According to r2SCAN, CuCo4Nb3Ti2Ge5 in Pnma, No. 62 has a G-modulus of 92 GPa and an E of 235 GPa.
According to r2SCAN, LaZn2 in Imma has a G-modulus of 19 GPa and an E of 51 GPa.
According to r2SCAN+rVV10, Lu3Se4 in C2/m, No. 12 has a G-modulus of 41 GPa and an E of 100 GPa.
At the r2SCAN level, Mg4Al11Ge4BN20 in P1 shows a G-modulus of 116 GPa and an E of 290 GPa.
According to r2SCAN, ordered Na0.5Li0.5Si in C2/c, No. 15 has a G-modulus of 14 GPa and an E of 36 GPa.
At the r2SCAN+rVV10 level, baddeleyite-type NbON in P21/c shows a G-modulus of 126 GPa and an E of 328 GPa.
At the PBEsol level, Ga3Ge2As2 in Cm, No. 8 shows a G-modulus of 32 GPa and an E of 81 GPa.
At the r2SCAN level, HfZr2O3 in P-62m shows a G-modulus of 129 GPa and an E of 322 GPa.
According to r2SCAN, Mg2NbS2F3 in P-6m2 has a G-modulus of 44 GPa and an E of 115 GPa.
At the r2SCAN level, Na2Mg3Te4 in Pm shows a G-modulus of 10 GPa and an E of 27 GPa.
At the r2SCAN level, AlTi3O in Cmcm, No. 63 shows a G-modulus of 88 GPa and an E of 223 GPa.
According to r2SCAN+U, Ba7PbMn6O20 in Cm has a G-modulus of 51 GPa and an E of 131 GPa.